BeSe (space group F-43m), in shear on (111) along [-1-12], other stresses relaxed | DFT-r2SCAN | strain normal to the plane (at 21% shear strain) 2.2 % | strain normal to the plane (at 24.5% shear strain) 3.1 % | strain normal to the plane (at 28% shear strain) 4.5 % | strain normal to the plane (at 29.8% shear strain) 5.5 % | strain normal to the plane (at 30.6% shear strain) 6.1 % | strain normal to the plane (at 31.5% shear strain) 7.6 %
NH₂/H-terminated Si(100)-(2×1) (one of each per dimer, all NH₂ on the same side of the dimer row), band of the bend of SiH bonded to three Si (4 modes per cell) at the reacting site before the step N-H* + MoO2Cl2 → N-MoO2Cl* + HCl, 1.2 nm² cell | rev-vdW-DF2 (remark: not checked against measurements) | infrared intensity (per cell, field normal to the surface) 0.9 km/mol
single-atom Al adsorbate on free-standing puckered SnS monolayer | DFT-HSE06 (remark: one charge is never the lowest in HSE06 (negative U); such values missed their lab check) | transition level above valence band (+1/0) 1.67 eV | transition level below conduction band (+1/0) 0.56 eV | transition level relative to the vacuum level (+1/0) -3.54 eV | transition level above valence band (0/-1) 1.59 eV | transition level below conduction band (0/-1) 0.65 eV | transition level relative to the vacuum level (0/-1) -3.63 eV
amorphous InZnO_x (In/Zn = 1/5), O atom (bonded to 2 In and 1 Zn; 3.34 Å from the defect) at two interstitial H from a split H2 (charge 0; as one H on metal and a hydroxyl; the metals nearest to either H are Zn at 1.7 Å, Zn at 1.7 Å, Zn at 2.3 Å, Zn at 2.4 Å and Zn at 2.6 Å) | HSE06 on r2SCAN geometries (remark: such values missed their lab check; a learned potential made the glass; the sign means little, as η is near 1) | quadrupole coupling C_Q of ¹⁷O 3.80 MHz
c-boron nitride, complex formed by a N vacancy defect and Be replacing B (Vac(N)–Be(B)), in its lowest form at each charge | DFT-r2SCAN (remark: not checked against measurements) | transition level above valence band (+2/+1) 0.41 eV | pressure coefficient of the transition level's height above the valence band (+2/+1) -17 meV/GPa | pressure coefficient of the transition level's depth below the conduction band (+2/+1) 20 meV/GPa
α-quartz SiO2(0001) with 9.7 geminal silanols per nm², ordered monolayer of the aminosilane C11H19NSi (O-H* + R-SiMe2(NMe2) → O-SiMe2R* + HNMe2, R = benzyl), 2.44 molecules per nm², 2 per cell | BEEF-vdW on rev-vdW-DF2 geometries (remark: not checked against measurements) | reaction energy per molecule (from the uncoated surface and the gas, negative if favourable) -0.81 eV
wurtzite gallium(III) nitride (space group P6₃mc, No. 186), Pd replacing Ga (Pd(Ga)), charge +1, spin 1, about C3v symmetry, nucleus: Ga with 4 N at 1.93 to 2.00 Å, 3.23 Å from the atom with the most spin, mean of 3 alike | PBEsol on HSE06 geometries (remark: the isotropic part lacks core polarization) | isotropic ⁶⁹Ga hyperfine coupling a 8.16 MHz | axial ⁶⁹Ga hyperfine coupling b (A∥ = a + 2b) 1.68 MHz
Cu (space group Fm-3m), Mn-Si pair (Mn on Cu's site and Si on Cu's site), 108-site supercell, 3.59 Å apart, on lattice sites 3.57 Å apart, sharing 4 host neighbours | DFT-r2SCAN (remark: this method missed its lab check on indium's pairs in Cu and Ag) | binding energy (positive if they attract) -0.006 eV
clean (001) face of HfO₂ in the monoclinic phase, C atom (bonded to H, 2 C and Hf; one of 5 alike) of intact adsorbed HfCp(NMe2)3, coverage 0.95 per nm² | HSE06 ΔSCF on r2SCAN+rVV10 geometries (remark: not checked against measurements; the surface is metastable, as it has a lower form; partly dissociated, with a bond stretched by over 18%; a bond of the surface opens) | core-level C 1s binding-energy shift (relative to C bonded to H, 2 C and Hf in gaseous HfCp(NMe2)3) -0.35 eV
Ti2CN (space group I41/amd), Zn migration by the vacancy mechanism, an ordered alloy, on Ti's site, paired with a vacancy of Ti | PBEsol on r2SCAN geometries (remark: the same calculation in r2SCAN missed its lab check; diffusion in real samples may be far faster) | activation energy of diffusion with equilibrium vacancies (against bulk Ti) 10.06 eV
N_O with added F near the a-Al₂O₃/a-InGaZnO₄ interface, 0.2 Å into the amorphous InGaZnO4 from interface 1 | DFT-HSE06 (remark: one site in one model; its depth differs with its charge; this method missed its lab check) | isotropic N-14 hyperfine coupling of the atom with the most spin (charge state +5) 135.1 MHz
β-gallia (space group C2/m, No. 12), complex formed by an O vacancy defect and Zn replacing Ga (Vac(O)–Zn(Ga)), charge 0, spin 1/2, on the O site with 3 Ga at a mean 1.91 Å and the Ga site with 6 O at a mean 2.00 Å, about C1 symmetry, nucleus: O with 3 Ga at 1.85 to 1.91 Å, 3.47 Å from the atom with the most spin | DFT-HSE06 (remark: this charge is never the stable one) | net p spin on the atom (in its PAW sphere) 0.008 electrons
wurtzite AlN (space group P63mc), B on Al's site next to C on N's site, charge 0, spin 1/2, about C1 symmetry, nucleus: B with 1 C at 1.65 Å and 3 N at 1.66 to 1.69 Å, part of the defect, 1.65 Å from the atom with the most spin | DFT-HSE06 (remark: in a test radical the isotropic part was over 25% off the all-electron value) | principal ¹¹B hyperfine value (smallest in size) -17.4 MHz | principal ¹¹B hyperfine value (middle in size) -20.8 MHz | principal ¹¹B hyperfine value (largest in size) -22.1 MHz | core-polarization part of the isotropic ¹¹B hyperfine coupling 1.92 MHz
rutile TiO2 (space group P42/mnm), Cr on Ti's site, net spin 1 μB at charge +1 and 2 μB at charge 0 | HSE06 + one-dimensional multiphonon theory (remark: depends on the cell's size; the host also self-traps holes; other routes probably dominate; such values missed their lab check badly, and real capture can be far faster) | direct multiphonon capture cross-section at 300 K (hole capture at charge 0) 1.6e-17 cm² | direct multiphonon capture cross-section at 150 K (hole capture at charge 0) 2.5e-17 cm² | direct multiphonon capture cross-section at 450 K (hole capture at charge 0) 1.2e-17 cm² | direct multiphonon capture coefficient at 300 K (hole capture at charge 0) 1.2e-10 cm³/s | activation energy of the capture cross-section near 300 K (hole capture at charge 0) -0.02 eV
one Cs atom on a free-standing octahedral (1T) HfSe₂ monolayer missing one Se atom from its upper face, where it lands from below | r2SCAN+rVV10 (remark: this method missed its lab check) | height above the sheet's mid-plane -4.21 Å
amorphous-phase MgAl₂O₄, reaction Mg-O + HF → Mg-F + H-O of one molecule with one Mg-O bond, at one 2.01 Å bond picked for a low transition state, with the attacked Mg bonded to 5 O, and the leaving O to 2 Al and 1 Mg at angles of 98° and 151° to the bond, in the product | r2SCAN+rVV10 (remark: a learned potential made the glass; other bonds change too; the attacked bond doesn't fully break) | distance from the attacked Mg to the leaving O 2.22 Å | distance from the attacked Mg to the molecule's F 1.97 Å | distance from the molecule's F to the transferred H 3.02 Å | distance from the leaving O to the transferred H 1.04 Å